scalar-relativistic r²SCAN gives the N–Te pair (neutral atoms, isolated) (lowest state identified, spin-unrestricted SCF) a difference between the numbers of majority- and minority-spin electrons at 0.45 Å of 3, a difference between the numbers of majority- and minority-spin electrons at 0.5 Å of 3, a difference between the numbers of majority- and minority-spin electrons at 0.6 Å of 3, a difference between the numbers of majority- and minority-spin electrons at 0.7 Å of 1, a difference between the numbers of majority- and minority-spin electrons at 0.8 Å of 1 and a difference between the numbers of majority- and minority-spin electrons at 0.9 Å of 3. PBE0-D3(BJ) predicts that the gas-phase reaction Nb(NtBu)H3 → Nb(NtBu)H2 + H has a Nb-H internuclear distance to the outgoing ligand in the undissociated reactant of 1.780 Å, a total Wiberg-Mayer bond order to the dissociating ligand of 0.89, a relaxed stretching force constant of the bond being broken of 180 N/m, a sum of Bader atomic charges over the leaving ligand in the reactant of -0.48 e and an unrelaxed electronic dissociation energy of 303 kJ mol⁻¹. HSE06 ΔSCF on r²SCAN+rVV10 geometries gives a surface Hf atom (bonded to 3 O and 4 F, and to I of the adsorbate; 1.9 Å below the adsorbate-free surface's top heavy atom) beside reacted HfI4 (split into HfI3 (on F) and I (on Hf)) on fluorinated (-111) face of monoclinic-phase HfO₂ carrying 18.3 fluorine atoms per square nanometer (adsorbed at a surface density of 0.76 × 10¹⁴ per cm²) (remark: its lab check passed, but had no case like this; the surface is metastable, as it has a lower form; its calibration, in a metal, may not carry over; other products may be lower; less sure, as electrons probably drifted into a level that the hole pulls down; less sure for a transition metal in a compound) a BE(Hf 4f7/2) relative to E_vac of the surface prior to adsorption (single-line experimental calibration) of 24.39 eV. transition-state theory on ωB97M-V//r²SCAN+rVV10 predicts that the reaction Si-H* + EtOH → Si-OEt* + H2 (EtOH = ethanol) on Si(100)-(2×1) with H-Si-Si-H surface dimers (one H per dimer atom) (at a gas pressure of 10 Pa, in a 1.18 nm² simulation cell) (remark: r2SCAN+rVV10 missed its lab check on sticking probabilities; with estimated vibrations) has a decadic logarithm of the rate coefficient in s⁻¹ for reaction out of the adsorbed state at 250 °C of -2.7. ωB97X-D3(BJ) predicts that gaseous GeCl3(Me-amd)⁻ (doublet, anion of: trichloro(N,N'-dimethylacetamidinato)germane) has a highest Hirshfeld-partitioned spin population at a single Cl center of 0.18 and a Hirshfeld spin population on the N,N'-dimethylacetamidinato ligand of 0.08. PBE0-D3(BJ)//ωB97X-D3(BJ) gives the reaction W(OH)₄(g) + e⁻ → W(OH)₃⁺(g) + OH(g) + 2e⁻ (remark: not checked against measurements) a thermochemical reaction threshold ΔE(0 K) of 10.68 eV. HSE06 on r²SCAN geometries gives phosphorus replacing silicon at the carbon-core 30° Shockley partial basal dislocation in SiC (P6₃mc, #186) (4H polytype, Burgers vector 1/3⟨1-100⟩, line along ⟨11-20⟩, glide plane (0001), core structure: glide set, with its core atoms paired along the line, one defect per 12.3 Å of line) (remark: the same calculation in r2SCAN missed its lab check in Si) a segregation energy to the dislocation for charge state +1, sign chosen so that positive means attraction of 0.32 eV. r²SCAN on r²SCAN+rVV10 geometries predicts that a C atom (in C10H24MoN3; bonded to N and 3 C; one of 2 alike) of the adsorbed product of the step O-H* + Mo(NtBu)2(NMe2)2 → O-Mo(NtBu)2(NMe2)* + HNMe2 on hydroxylated α-cristobalite SiO₂(101) (single silanols, 4.9 OH/nm²) (adsorbed at a surface density of 0.61 × 10¹⁴ per cm²) (remark: the product may have lower forms) has a Q_Bader of C (ground state) of 0.43 e, a C Bader charge (core-hole state, incl. hole charge) of -0.67 e, a core-hole-induced increase in the adsorbate's Bader electron count (overestimates CT) of 0.10 and a spread of initial-state C 1s binding-energy shifts over like sites (maximum minus minimum) of 0.16 eV. rev-vdW-DF2//r²SCAN+rVV10 gives the reaction I(g) → I(surface) on initially unpassivated copper (100) surface with iodine adsorbed to an areal density of 11.8 atoms/nm² (cell area 1.01 nm²) (remark: r2SCAN+rVV10 missed its lab check; a rebuilt layer, which a real surface needn't reach) an average ΔE of reaction over the coverage range from zero to the present coverage of -2.18 eV. HISS predicts that self-trapped holes (a peroxide at charge +2) in amorphous In-Ga-Zn oxide (In:Ga:Zn = 3:1:1) (on atoms within a few Å of an O site at the top of the valence band, originally bonded to Zn at 1.98 Å, Ga at 2.01 Å, In at 2.14 Å, In at 2.27 Å, Fermi level at the conduction band minimum, against the perfect film) (remark: a learned potential made the glass; not checked against measurements, and a related check on crystals missed; one site in one model) has a charged-state formation energy (q = +2) of 3.56 eV. scalar-relativistic CCSD(T) predicts that the Ni–Xe pair (neutral atoms, isolated) (pair energy minus the sum of the isolated-atom energies, lowest state found) (remark: not checked against measurements) has a two-body interaction energy at 0.3 Å separation of 9223.3 eV, a two-body interaction energy at 0.9 Å separation of 260.3 eV, a two-body interaction energy at 1 Å separation of 158.4 eV, a two-body interaction energy at 1.1 Å separation of 98.15 eV, a two-body interaction energy at 1.2 Å separation of 61.90 eV and a two-body interaction energy at 1.3 Å separation of 39.46 eV. DFT-HSE06 predicts that a Sb dopant on a Ga site (SbGa) in zinc indium gallium oxide ZnInGaO₄ (R3m, #160) has a nearest-neighbor Sb-O distance (charge state +2) of 1.91 Å, an off-centre displacement of the Sb atom at charge +2 of 0.01 Å, a nearest-neighbor Sb-O distance (charge state 0) of 2.09 Å and an off-centre displacement of the Sb atom at charge 0 of 0.06 Å.